Calculated properties

Calculations on the etch step (*NH)Si(CH3)3 + HCl(g) → *NH2 + SiCl(CH3)3(g) (HCl breaking the last Si-N back bond) on OH-terminated SiO₂(101) (α-cristobalite, single silanols, 4.9 OH nm⁻²) (cell area 1.63 nm²) with HSE06-D3(BJ)//r²SCAN+rVV10 with a CCSD(T) cluster correction (remark: r2SCAN+rVV10 missed its lab check on barriers; a higher saddle may lie on the way; the saddle covers only a later part of the step; the saddle covers only part of the step) yield a reverse barrier (from the adsorbed products) of 0.98 eV. With RPBE//rev-vdW-DF2, we obtain for SiH2I2 adsorbed on Co/Si-terminated CoSi(100) precovered with 8.5 Cl per nm² (1.17 nm² cell) (remark: the same calculation in rev-vdW-DF2 missed its lab check on clean surfaces; the surface itself rearranges; it may split as it lands) an adsorption energy (negative if bound) of 0.21 eV. Calculations on a Be_{Si}-Ge_{Si} pair in 4H-SiC (4H polytype, charge -1, spin 1/2, on the hexagonal site of Si and the hexagonal site of Si, about C1 symmetry, nucleus: Ge with 4 C at 1.94 to 1.98 Å, part of the defect, 4.84 Å from the atom with the most spin) with HSE06 hybrid DFT yield a quadrupole coupling eQVzz/h of ⁷³Ge of 11.7 MHz, a field-gradient asymmetry η of 0.77, a net spin on the atom (in its Voronoi cell) of 0.011 electrons, a net p spin on the atom (in its PAW sphere) of 0.010 electrons and a net d spin on the atom (in its PAW sphere) of 0.003 electrons. With r²SCAN+rVV10, we obtain for (Sc, P) co-doped monoclinic Hf₀.₅Zr₀.₅O₂ (P21/c) with 3.12% Sc and 3.12% P on the cation sites (zero external stress, random alloy modelled by one Hf₁₅Zr₁₅ScPO₆₄ SQS) (remark: not checked against measurements) an energy relative to the polar Pca21 phase of -28.7 meV per formula unit. With RPBE//rev-vdW-DF2, we obtain for Ru(CH3C(CH)C(CH2)CH3) adsorbed on Ru/Si-terminated CsCl-type RuSi(110) precovered with 14.4 Si per nm² (supercell area of 0.97 nm²) (remark: the same calculation in rev-vdW-DF2 missed its lab check on clean surfaces; the surface itself rearranges; an adsorbed state may be short-lived; it binds differently on the clean surface) a change in adsorption energy from the clean surface (positive if weaker) of -1.49 eV. With harmonic transition-state theory on r²SCAN+rVV10//rev-vdW-DF2, we obtain for the dissociation of adsorbed SiI₃CH₃ into adsorbed SiI₂CH₃ and I on Mo/Si-terminated tetragonal MoSi₂(110) (remark: the same calculation in rev-vdW-DF2 missed its lab check on barriers; the saddle has no imaginary mode on a rigid slab; the barrier may be too low, as DFT didn't follow the whole path; an earlier saddle may be higher) a log10 of the forward rate constant in s⁻¹ (200 °C) of 9.4, a log10 of the forward rate constant in s⁻¹ (300 °C) of 10.0, a log10 of the forward rate constant in s⁻¹ (400 °C) of 10.4, a log10 of the backward rate constant in s⁻¹ (300 °C, per site at unit coverages) of 2.9 and a log10 of the reaction probability per collision from the gas (300 °C) of 0.0. Calculations on wet etching of the Si-N bond of Si(NH₂)₂-NH in ring cluster Si(NH₂)₂NH(SiH₂NH)₃ (silicon nitride model) by water (associative mechanism, in pure water, 3 extra water molecules treated explicitly) with ωB97M-V/C-PCM//B3LYP-D4 (remark: this method missed its lab check) yield a Gibbs energy of the reactant complex relative to the separated reactants (25 °C) of 18.7 kJ/mol, a Gibbs energy of the first transition state relative to the separated reactants (Si-O forms, 25 °C) of 87.9 kJ/mol, a Gibbs energy of the first intermediate relative to the separated reactants (adduct, 25 °C) of 7.6 kJ/mol, a Gibbs energy of the second transition state relative to the separated reactants (H transfer, 25 °C) of 60.1 kJ/mol, a Gibbs energy of the second intermediate relative to the separated reactants (adduct, 25 °C) of 55.3 kJ/mol and a Gibbs energy of the third intermediate relative to the separated reactants (adduct, 25 °C) of 38.6 kJ/mol. Calculations on the point defect Rh_{Bi} in alpha-Bi₂Se₃ with r²SCAN+rVV10 yield a Bader charge of the Rh atom (defect charge 0) of 0.40 e.